First-principles data

When WMnSr2O6 (Fm-3m) is measured, the density is 6.59 g/cm³ (cubic, (NH4)3FeF6 type, calculated from lattice constant). Calculations on cubic double perovskite WMnSr2O6 with r2SCAN+U yield an energy above the ground-state hull of 28 meV per atom and a crystallographic density Dx of 6.48 g cm⁻³.
Calculations on Sn4Zn4La3 in Immm with r²SCAN yield a reflection dip wavelength λ_dip of 600 nm and a reflectivity at the bottom of the spectral dip of 49 %.
Calculations on Li2Mn3SbO8 in P-1 with r2SCAN+U yield an absolute difference between majority- and minority-spin VBM energies of 0.27 eV and an onset of opposite-spin states above the bottom of the conduction band of 0.03 eV.
Calculations on MnSnO4 in Cmmm with r2SCAN+U yield an electron density-of-states effective mass of 0.56 mₑ, an effective conduction band density of states (300 K) of 1e+19 cm^-3, an E(next same-spin CB) − E(lowest CB) of 1.40 eV, a hole eff. mass of 1.8 mₑ, a mdh* of 1.7 mₑ and an effective valence band density of states (300 K) of 5.5e+19 cm^-3.